C₁₀H₁₂N₄O₅Te (P1, no. 1) | LDA (remark: doubtful) | hole effective mass (harmonic mean over directions) 3.781 m0
Ba₃SrW₂O₆F₈ (P1, no. 1) | LDA (remark: doubtful) | hole effective mass (harmonic mean over directions) 2.401 m0
RbMnSb (P4/nmm, no. 129) | SCAN (remark: doubtful) | hole effective mass (harmonic mean over directions) 0.564 m0
C₁₄H₁₂O₈S₄ (P1̄, no. 2), +3.6% strain along [100], no Poisson relaxation | LDA (remark: doubtful) | hole effective mass (harmonic mean over directions) 2.367 m0
Sr₃MoO₆ (P2₁/c, no. 14) | PBEsol (remark: doubtful) | hole effective mass (harmonic mean over directions) 4.082 m0
RhC6N6H3 (P-31m), on the lattice of CoC6N6H3 | HSE06 (remark: doubtful) | hole effective mass (harmonic mean over directions) 3.367 m0
yttrium oxide iodide (R3̄m, no. 166) | r2SCAN+D3(BJ) | hole effective mass (harmonic mean over directions) 0.711 m0
SnSiO₄ (Cc, no. 9) | LDA (remark: doubtful: it relaxed to a cell whose proportions differ from the given one's by over 8%) | hole effective mass (harmonic mean over directions) 3.323 m0
Au₂CdSiS₂Se₂ (C2, no. 5) | PBEsol | hole effective mass (harmonic mean over directions) 0.575 m0 | Voigt–Reuss–Hill shear modulus 9.16 GPa | polycrystalline Young's modulus (Hill) 25.55 GPa | ν_H 0.395 | longitudinal acoustic velocity (polycrystalline average) 2.781 km/s
XeF2 (I4/mmm), +1.5% uniaxial strain along [001] | mBEEF | hole effective mass (harmonic mean over directions) 2.085 m0
C10H12N2O4 (P-1) | r2SCAN+D3(BJ) | hole effective mass (harmonic mean over directions) 1.889 m0
SbPS2Se2 (P1) | TASK | hole effective mass (harmonic mean over directions) 1.313 m0